DFT results

With LDA, we obtain for Sc substituting for Zr in a sheet of ZrTiSe2Te2 (1 in 12) (remark: doubtful: the run may have ended in a false, metastable or unconverged electronic or spin state) a net spin magnetisation per cell of 0.068 Bohr magnetons and a maximum site-projected spin moment of 0.004 Bohr magnetons.
With r²SCAN, we obtain for substitutional nitrogen on the oxygen site (N_O) (6-fold site) in Ba2Lu2O5 in P4/mmm, #123 (sublattice concentration 1/20) a net spin magnetisation per cell of 1 Bohr magnetons and a maximum site-projected spin moment of 0.497 Bohr magnetons.
Calculations on substitutional manganese on the niobium site (Mn_Nb) in NbAu2 in P6/mmm, #191 (sublattice concentration 1/9) with HSE12s (remark: doubtful) yield a net spin magnetisation per cell of 4.847 Bohr magnetons.
Calculations on substitutional germanium on the aluminum site (Ge_Al) (site 1 of 2) in Ga2AlAs3 in R3, #146 (sublattice concentration 1/8) with GGA-PBEsol (remark: doubtful) yield a net spin magnetisation per cell of 0.186 Bohr magnetons and a maximum site-projected spin moment of 0.022 Bohr magnetons.
With r²SCAN, we obtain for substitutional indium on the titanium site (In_Ti) in MgTiF6 in P-31c, #163 (sublattice concentration 1/6) a net spin magnetisation per cell of 1 Bohr magnetons and a maximum site-projected spin moment of 0.124 Bohr magnetons.
With r2SCAN+rVV10, we obtain for a neutral Zn vacancy in Sr2MnZnO2S2 in Cm (32-atom cell) a net spin magnetisation per cell of 0.000 Bohr magnetons and a maximum site-projected spin moment of 3.834 Bohr magnetons.
Calculations on substitutional phosphorus on the sulfur site (P_S) (2-fold site) in PtGeS2Se in C2/m, #12 (P doping level: 5%) with GGA-PBEsol yield a net spin magnetisation per cell of 0.992 Bohr magnetons and a maximum site-projected spin moment of 0.709 Bohr magnetons.
With revM11, we obtain for substitutional yttrium on the magnesium site (Y_Mg) in NiAs-type MgTe in P63/mmc, #194 (sublattice concentration 1/18) (remark: doubtful) a net spin magnetisation per cell of 1 Bohr magnetons and a maximum site-projected spin moment of 0.027 Bohr magnetons.
With optB88-vdW, we obtain for substitutional silicon on the magnesium site (Si_Mg) (site 2 of 2) in beta-MgMoO4 in C2/m, #12 (sublattice concentration 1/4) a net spin magnetisation per cell of 0.043 Bohr magnetons and a maximum site-projected spin moment of 0.062 Bohr magnetons.
With BEEF-vdW, we obtain for neutral interstitial lithium (Li_i) in AgCuAsO4 in I-4, #82 (28-site supercell) a net spin magnetisation per cell of 3 Bohr magnetons and a maximum site-projected spin moment of 0.454 Bohr magnetons.
With r²SCAN, we obtain for substitutional platinum on the nickel site (Pt_Ni) in CdNiC2O6 in R-3, #148 (sublattice concentration 1/7) a net spin magnetisation per cell of 12 Bohr magnetons and a maximum site-projected spin moment of 1.713 Bohr magnetons.
With GGA-PBEsol, we obtain for substitutional manganese on the molybdenum site (Mn_Mo) in β-MoSi2 (sublattice concentration 1/9) a net spin magnetisation per cell of 1 Bohr magnetons and a maximum site-projected spin moment of 0.996 Bohr magnetons.
Calculations on substitutional bismuth on the silicon site (Bi_Si) in KYSiS4 in P21, #4 (sublattice concentration 1/4) with GGA-PBEsol yield a net spin magnetisation per cell of 1 Bohr magnetons and a maximum site-projected spin moment of 0.265 Bohr magnetons.
With mBEEF, we obtain for substitutional rhenium on the lutetium site (Re_Lu) in fergusonite LuTaO4 in C2/c, #15 (sublattice concentration 1/4) a net spin magnetisation per cell of 2 Bohr magnetons and a maximum site-projected spin moment of 1.698 Bohr magnetons.
With LDA, we obtain for substitutional iron on the germanium site (Fe_Ge) (6-fold site) in CaGe2O5 in Pbam, #55 (sublattice concentration 1/8) a net spin magnetisation per cell of 2 Bohr magnetons and a maximum site-projected spin moment of 1.663 Bohr magnetons.
Calculations on a neutral selenium vacancy (V_Se) (site 1 of 3) in Pb8S3Se3Te2 in Pm, #6 (32-site supercell) with HSE yield a net spin magnetisation per cell of 0.000 Bohr magnetons and a maximum site-projected spin moment of 0.000 Bohr magnetons.
With r2SCAN+rVV10, we obtain for a neutral indium self-interstitial (In_i) in Rb2ScInBr6 in R-3, #148 (30-site supercell) a net spin magnetisation per cell of 1 Bohr magnetons and a maximum site-projected spin moment of 0.185 Bohr magnetons.
With r²SCAN, we obtain for substitutional magnesium on the manganese site (Mg_Mn) in MnPt7 in I4/mmm, #139 (sublattice concentration 1/4) (remark: doubtful) a net spin magnetisation per cell of 5.893 Bohr magnetons.
With r²SCAN, we obtain for substitutional titanium on the barium site (Ti_Ba) in SrSi2-type BaSi2 (sublattice concentration 1/8) a net spin magnetisation per cell of 2 Bohr magnetons and a maximum site-projected spin moment of 1.319 Bohr magnetons.
With GGA-PBEsol, we obtain for substitutional sulfur on the bromine site (S_Br) (4-fold site) in ordered Cs0.4Li0.6Br in C2/m, #12 (sublattice concentration 1/15) a net spin magnetisation per cell of 1 Bohr magnetons and a maximum site-projected spin moment of 0.370 Bohr magnetons.
With r²SCAN, we obtain for substitutional molybdenum on the magnesium site (Mo_Mg) in rock-salt MgSe (sublattice concentration 1/27) (remark: doubtful: the moment doesn't fit the electron count, so bands are partly filled on this k-mesh) a net spin magnetisation per cell of 3.494 Bohr magnetons and a maximum site-projected spin moment of 2.678 Bohr magnetons.
With CAM-B3LYP, we obtain for substitutional arsenic on the selenium site (As_Se) in InGa3Te3Se in P3m1, #156 (sublattice concentration 1/4) (remark: doubtful) a net spin magnetisation per cell of 0.500 Bohr magnetons and a maximum site-projected spin moment of 0.128 Bohr magnetons.
Calculations on substitutional tantalum on the calcium site (Ta_Ca) in CaWO4 in C2/c, #15 (sublattice concentration 1/4) with HSE (remark: doubtful) yield a net spin magnetisation per cell of 0.500 Bohr magnetons and a maximum site-projected spin moment of 0.582 Bohr magnetons.
With GGA-PBEsol, we obtain for a neutral indium vacancy (V_In) (site 8 of 8) in a sheet of ordered InSe0.75S0.25 (32-site supercell) (remark: doubtful: the cells may differ in a second way, such as a distortion that only some of them made, so their differences needn't come from the stated change) a net spin magnetisation per cell of 1 Bohr magnetons and a maximum site-projected spin moment of 0.196 Bohr magnetons.
Calculations on neutral selenium on the gallium site (Se_Ga) in Cr2GaSe4 in Fd-3m, #227 (28-site supercell) with HISS yield a net spin magnetisation per cell of 26.03 Bohr magnetons and a maximum site-projected spin moment of 3.387 Bohr magnetons.
With HSE, we obtain for substitutional arsenic on the silicon site (As_Si) in Co3Al3Si in R-3m, #166 (sublattice concentration 1/4) (remark: doubtful) a net spin magnetisation per cell of 7.31 Bohr magnetons.
Calculations on a neutral Na-on-Bi antisite in NaSc2BiO6 in R3 (40-atom cell) with rev-vdW-DF2 yield a net spin magnetisation per cell of 4 Bohr magnetons and a maximum site-projected spin moment of 0.622 Bohr magnetons.
Calculations on substitutional antimony on the selenium site (Sb_Se) (site 3 of 7) in InGa7TeSe7 in P3m1, #156 (sublattice concentration 1/21) with rVV10 (remark: doubtful) yield a net spin magnetisation per cell of 0.379 Bohr magnetons and a maximum site-projected spin moment of 0.052 Bohr magnetons.
With r2SCAN+D4, we obtain for a neutral calcium vacancy (V_Ca) in Ca3InN3 in P63/m, #176 (28-site supercell) a net spin magnetisation per cell of 2 Bohr magnetons and a maximum site-projected spin moment of 0.690 Bohr magnetons.
Calculations on substitutional gallium on the germanium site (Ga_Ge) in CaB2GeO6 in R-3, #148 (sublattice concentration 1/4) with r2SCAN+rVV10 yield a net spin magnetisation per cell of 1 Bohr magnetons and a maximum site-projected spin moment of 0.068 Bohr magnetons.
Calculations on substitutional silicon on the arsenic site (Si_As) in gasparite-(La) (LaAsO4) (sublattice concentration 1/4) with r2SCAN+D3(BJ) yield a net spin magnetisation per cell of 1 Bohr magnetons and a maximum site-projected spin moment of 0.617 Bohr magnetons.
With GGA-PBEsol, we obtain for As substituting for Mg in bridgmanite (MgSiO3) in Pnma (1 in 8) a net spin magnetisation per cell of 1 Bohr magnetons and a maximum site-projected spin moment of 0.285 Bohr magnetons.